DFT results

linear response in PBEsol gives SrGeN in P4/nmm an electron-phonon coupling constant of 0.58.

linear response in r²SCAN predicts that Ir2As in Fm-3m has an electron-phonon coupling constant of 0.22.